{"formula": "reaction Rh(CH2CHCHCH2)(Cp)* → Rh(CH2CHCHCH)(Cp)* + H* on Rh(111)", "xc": "harmonic transition-state theory on rev-vdW-DF2", "remark": "this method missed its lab check on barriers; DFT didn't follow the whole path", "log10(k1/s⁻¹), forward step, T = 200 °C": 7.7, "log10(k1/s⁻¹), forward step, T = 300 °C": 8.6, "log10(k1/s⁻¹), forward step, T = 400 °C": 9.2, "log10 kb (s⁻¹ per site, unit coverages) at 300 °C": 2.2, "common logarithm of the reaction probability per molecule striking the surface from the gas at 300 °C": 0.0}
{"formula": "dissociation of adsorbed CN into adsorbed C and N atoms on the Al/Ni-terminated NiAl(110) surface", "xc": "harmonic transition-state theory on RPBE//rev-vdW-DF2", "log10(k1/s⁻¹), forward step, T = 200 °C": -8.3, "log10(k1/s⁻¹), forward step, T = 300 °C": -4.6, "log10(k1/s⁻¹), forward step, T = 400 °C": -2.1, "log10 kb (s⁻¹ per site, unit coverages) at 300 °C": -1.1}
{"formula": "CCHCH(O)CHCC(a) → CCHCH(O)CCC(a) + H(a) on the Ru(10-11) facet", "xc": "harmonic transition-state theory on RPBE//rev-vdW-DF2", "log10(k1/s⁻¹), forward step, T = 200 °C": -0.7, "log10(k1/s⁻¹), forward step, T = 300 °C": 1.9, "log10(k1/s⁻¹), forward step, T = 400 °C": 3.7, "log10 kb (s⁻¹ per site, unit coverages) at 300 °C": 2.6}
{"formula": "SiSiSi(a) → Si2(a) + Si(a) on the Mo(110) facet", "xc": "harmonic transition-state theory on rev-vdW-DF2", "remark": "this method missed its lab check on barriers; no saddle, as the path falls straight to the products", "log10(k1/s⁻¹), forward step, T = 200 °C": 6.9, "log10(k1/s⁻¹), forward step, T = 300 °C": 7.9, "log10(k1/s⁻¹), forward step, T = 400 °C": 8.6, "log10 kb (s⁻¹ per site, unit coverages) at 300 °C": 6.5}
{"formula": "the reaction C2* → 2 C* on Ir(111)", "xc": "harmonic transition-state theory on rev-vdW-DF2", "remark": "this method missed its lab check on barriers", "log10(k1/s⁻¹), forward step, T = 200 °C": 2.8, "log10(k1/s⁻¹), forward step, T = 300 °C": 4.6, "log10(k1/s⁻¹), forward step, T = 400 °C": 5.8, "log10 kb (s⁻¹ per site, unit coverages) at 300 °C": -3.3}
{"formula": "ring scission on Cu(111) (*cyclo[CH2CHCHCHCHCH] → *CH2CHCHCHCHCH)", "xc": "harmonic transition-state theory on rev-vdW-DF2", "remark": "this method missed its lab check on barriers", "log10(k1/s⁻¹), forward step, T = 200 °C": -4.8, "log10(k1/s⁻¹), forward step, T = 300 °C": -1.7, "log10(k1/s⁻¹), forward step, T = 400 °C": 0.5, "base-10 logarithm of the reverse reaction rate constant in s⁻¹ at 300 °C": 4.3}